DFT results

Crystal	Symmetry	Theory	Remark	Result
NaW7O17(PO4)2	No. 1	r2SCAN+U	-	magnetization M 0.01 Bohr magnetons per atom
Li5Ni4MnO10	No. 2	r2SCAN+U	-	electron DOS mass m_de 2.2 mₑ; CB effective density of states at 300 K 8.1e+19 cm^-3; separation between the lowest conduction band and the next one of the same spin 0.04 eV; exchange splitting between the conduction band minima of the two spin channels 1.39 eV; hole effective mass m_p* 3.2 mₑ; hole density-of-states effective mass 3.6 mₑ
KTlMgBr6	No. 163	r2SCAN+rVV10	-	V_zz(Mg) -0.063 ×10²¹ V/m²; (V_xx − V_yy)/V_zz at the Mg site 0.00; Mg quadrupolar coupling magnitude 0.303 MHz; position of the highest-frequency peak in the magnesium NQR spectrum 0.091 MHz; V_zz(Br) 24.3 ×10²¹ V/m²; (V_xx − V_yy)/V_zz at the Br site 0.74
BaLa7Mg5Nb3O24	Cm	r2SCAN + SOC	-	SOC-corrected r2SCAN band gap 3.49 eV
MgIn2SnBr6	No. 146	r2SCAN+rVV10	-	V_zz(Mg) 0.125 ×10²¹ V/m²; (V_xx − V_yy)/V_zz at the Mg site 0.00; Mg quadrupolar coupling magnitude 0.602 MHz; position of the highest-frequency peak in the magnesium NQR spectrum 0.181 MHz; V_zz(Sn) 1.73 ×10²¹ V/m²; (V_xx − V_yy)/V_zz at the Sn site 0.00
CaPd2O4	No. 88	r2SCAN	-	DOS at the Fermi level 0.52 per eV per atom
Pu2BrF4	No. 166	r2SCAN+U	-	Im ε_inter at ħω = 0.5 eV 0.00; Im ε_inter at ħω = 0.75 eV 0.03; Im ε_inter at ħω = 1 eV 0.20; Im ε_inter at ħω = 1.25 eV 0.12; Im ε_inter at ħω = 1.5 eV 0.07; Im ε_inter at ħω = 2 eV 0.22
barium hexafluoroiridate(IV)	No. 148	r2SCAN	-	magnetization M 0.12 Bohr magnetons per atom
Pd3GaAs	Pmc21	r2SCAN	-	number of 4s electrons per arsenic atom in filled states 1.7; arsenic 4s band centre (filled states only, Fermi level at zero) -11.40 eV; number of 4p electrons per arsenic atom in filled states 3.3; arsenic 4p band centre (filled states only, Fermi level at zero) -3.85 eV
TlCoPuS3	No. 11	r2SCAN	-	average Bader volume of Tl 30.7 Å3; average Bader volume of Co 12.5 Å3; average Bader volume of Pu 19.6 Å3; average Bader volume of S 28.2 Å3
TaZn16	No. 63	r2SCAN	-	ħω_p 3.24 eV; Fermi velocity v_F (rms) 5.34 ×10⁵ m/s; product of electrical resistivity ρ and carrier mean free path λ 27.5 ×10⁻¹⁶ Ω m²; lowest plasma frequency ω_p 2.75 eV; maximum Drude plasma frequency 3.69 eV; best-axis ρλ 23.4 ×10⁻¹⁶ Ω m²
SrMnAl9	No. 194	r2SCAN	-	mean atomic volume 18.2 Å³/atom
Ca3Mg7Zn2	No. 166	r2SCAN	-	Bader partial charge averaged over Ca sites 1.29 e; Bader partial charge averaged over Mg sites 0.32 e; Bader partial charge averaged over Zn sites -3.05 e
Cs2PaUSe6	No. 225	r2SCAN+rVV10	-	mean atomic volume 32.8 Å³/atom
V2Co3Si	No. 194	r2SCAN	metallic, and in good metals electrons carry most of the heat	Pugh's ratio B/G 1.55; longitudinal wave velocity 6.66 km s⁻¹; speed of sound (transverse waves) 3.92 km s⁻¹; mean sound velocity v_m 4.34 km s⁻¹; θ_D 571 K; minimum lattice thermal conductivity κ_min 1.6 W m⁻¹ K⁻¹
TiRhPtGa	I-4m2	r2SCAN	-	V_zz(Ga) 1.35 ×10²¹ V/m²; (V_xx − V_yy)/V_zz at the Ga site 0.00; Ga quadrupolar coupling magnitude 5.59 MHz; position of the highest-frequency peak in the gallium NQR spectrum 2.79 MHz